Task: estimate the r²SCAN result for the Zn₃HgS₄ (100) surface [Pmn2₁, No. 31] (S termination above 2 Zn, from the bulk band edges).
Answer: electron affinity 4.42 eV

Q: What does r²SCAN+rVV10 give for the C₄H₁₄Br₄N₂Pb (112) surface [P1̄, No. 2] (2 Br termination above H₇Br, from the bulk band edges)?
A: The electron affinity is 3.06 eV.

Q: What does PBE0 give for a complex of interstitial copper and substitutional carbon on the oxygen site (Cuᵢ–C_O) in monoclinic HfO₂ [P2₁/c, No. 14] (remark: C_O–Cu_i(+7) may not be converged; C_O–Cu_i(+5) may not be converged; a level of C_O–Cu_i may be missing)?
A: The transition level above valence band (+7/+5) is 2.28 eV.

Task: estimate the HSE06 result for the Zn₂SiO₄-I (112̄0) surface (half a plane of O termination above 2 O and Zn₂Si, from the bulk band edges).
Answer: electron affinity 4.00 eV

Q: What does r²SCAN give for the pyrite FeS₂ (110) surface (S termination above Fe₂S₂)?
A: The surface energy is 1.62 J/m².

Q: What does r²SCAN give for the Al₇Cu₅Ca (110) surface [Imm2, No. 44] (half a plane of Al termination above Al and Cu₃Al and, on the other side, half a plane of Al termination above CaCu₂Al₂)?
A: The mean surface energy is 1.38 J/m² and the mean tensile surface stress averaged over directions is 0.8 N/m.

Q: What does r²SCAN give for Pt and V on each other's sites in Cr3Si-type PtV₃ (charge: 0)?
A: The energy to exchange two nearby atoms is 0.80 eV.

Q: What does r²SCAN+rVV10 give for the HgNO₃I (013) surface [Pnma, No. 62] (half a plane of I termination above half a plane of O, half a plane of O, half a plane of N, half a plane of O, half a plane of Hg, half a plane of Hg, half a plane of O, half a plane of N, half a plane of O, half a plane of O, half a plane of I and I, from the bulk band edges)?
A: The electron affinity is 4.49 eV.

Task: estimate the r²SCAN with HSE06 band edges result for a boron self-interstitial (Bᵢ) in γ-orthorhombic B (remark: further charges may be stable).
Answer: unpaired electrons (charge +3) 0.00, unpaired electrons (charge +2) 1 and unpaired electrons (charge +1) 0.00

Q: What does HSE06 give for the aragonite-type BaCO₃ (001) surface (Ba termination above O, from the bulk band edges)?
A: The electron affinity is -0.78 eV.

Q: What does r²SCAN with HSE06 band edges give for substitutional silicon on the boron site (Si_B) in Li₃BS₃ [Pnma, No. 62]?
A: The transition level above valence band (+1/0) is 1.97 eV, the transition level below conduction band (+1/0) is 2.17 eV, the transition level above valence band (0/-1) is 2.84 eV and the transition level below conduction band (0/-1) is 1.29 eV.

Q: What does r²SCAN+rVV10 give for PdTaSe₅ [Cmcm, No. 63]?
A: The exfoliation energy is 19.6 meV/Å², the exfoliation energy is 69 meV/atom, the layer states at Fermi level is 0.16 per eV per atom, the layer work function is 5.50 eV and the layer thickness between outermost nuclei is 3.95 Å.

Task: estimate the r²SCAN result for the (100) surface of TbPt4In [F-43m] (ending in half a plane of Tb over 2 Pt).
Answer: work function 3.71 eV

Task: estimate the r²SCAN result for the Nb₁₃LiO₃₃ (001) surface [C2/m, No. 12] (half a plane of LiO₂ termination above Nb, from the bulk band edges).
Answer: electron affinity 2.74 eV

Task: estimate the r²SCAN+rVV10 with HSE06 band edges result for Nb on Sn's site in 2H-SnS2 [P-3m1].
Answer: emission width at 300 K (hole capture at charge 0) 0.30 eV

Task: estimate the HSE06 result for the GaBe₂CuSe₄ (110) surface [I4̄2m, No. 121] (CuGaSe₂ termination above Be₂Se₂, from the bulk band edges).
Answer: ionization energy 5.76 eV